TaRh4Zn3 (P4/mmm)
functional: r2SCAN
heat of formation: -0.64 eV atom⁻¹

CdIn4Sb4S (R3m)
functional: r²SCAN+rVV10
heat of formation: -0.28 eV atom⁻¹

NaGdMgWO6 (P2_1)
functional: r2SCAN
heat of formation: -2.89 eV atom⁻¹

Sr2LuIrO6 (P21/c)
functional: r2SCAN
heat of formation: -2.62 eV atom⁻¹

Pt2NiGe (Immm), no spin
functional: r2SCAN
heat of formation: -0.22 eV atom⁻¹

MgMo2O7 (magnesium dimolybdate) (P2_1/c)
functional: r²SCAN+U
heat of formation: -2.19 eV atom⁻¹

Ti2VMo2 (R-3m)
functional: r2SCAN
heat of formation: -0.07 eV atom⁻¹

CaPtSi (P213)
functional: r2SCAN
heat of formation: -1.07 eV atom⁻¹

CoMo3Sb4O4F36 (P1)
functional: r²SCAN+rVV10
heat of formation: -2.37 eV atom⁻¹

In7SbSi8O28 (C2)
functional: r²SCANh
heat of formation: -2.48 eV atom⁻¹

Ge3AsTe4 (Imm2)
functional: r²SCAN+rVV10
heat of formation: 0.03 eV atom⁻¹

Al8C5N (R-3m)
functional: r2SCAN
heat of formation: -0.21 eV atom⁻¹

CrOs3 (P6_3/mmc)
functional: r2SCAN
heat of formation: 0.06 eV atom⁻¹

Pd2ZrGe (P6_3/mmc)
functional: r2SCAN
heat of formation: -0.71 eV atom⁻¹

pyrochlore Lu2Zr2O7
functional: HSE06
heat of formation: -3.56 eV atom⁻¹

SbSiTe3 (R-3)
functional: r²SCAN+rVV10
heat of formation: -0.14 eV atom⁻¹

TiMo2 (I4/mmm)
functional: r2SCAN
heat of formation: -0.15 eV atom⁻¹

ScFeAl (Amm2)
functional: r2SCAN
heat of formation: -0.37 eV atom⁻¹

ScB12 (scandium dodecaboride) (Fm-3m)
functional: r²SCAN+rVV10
heat of formation: -0.23 eV atom⁻¹

YSbO4 (P21/c), no spin
functional: r²SCAN+rVV10
heat of formation: -2.55 eV atom⁻¹

MgAl2S4 (magnesium thioaluminate) (R-3m)
functional: HSE06+D3
heat of formation: -1.34 eV atom⁻¹

Pr3Th5As8 (R-3m)
functional: r²SCAN+rVV10
heat of formation: -1.69 eV atom⁻¹

Ho2MgTe4 (Fd-3m)
functional: r²SCAN+rVV10
heat of formation: -1.47 eV atom⁻¹

TiSnO4 (I4_1md)
functional: HSE06
heat of formation: -2.39 eV atom⁻¹

RbPrB12O (Imm2), NM calculation
functional: r2SCAN
heat of formation: -0.53 eV atom⁻¹

Mg3UN4 (P2/c)
functional: HSE06
heat of formation: -1.19 eV atom⁻¹

HgAl2S4 (I-4)
functional: HSE06
heat of formation: -0.97 eV atom⁻¹

Cu16Ga15MoSe24S8 (P1)
functional: r2SCAN
heat of formation: -0.57 eV atom⁻¹

thiogallate-type cadmium thioaluminate
functional: HSE06
heat of formation: -1.12 eV atom⁻¹

Hf2SiAs3 (P-4m2)
functional: r²SCAN+rVV10
heat of formation: -0.83 eV atom⁻¹

YSb3Se6 (R3m)
functional: r2SCAN
heat of formation: -0.72 eV atom⁻¹

Cu2MnTe2 (F-43m)
functional: r²SCAN+rVV10
heat of formation: -0.23 eV atom⁻¹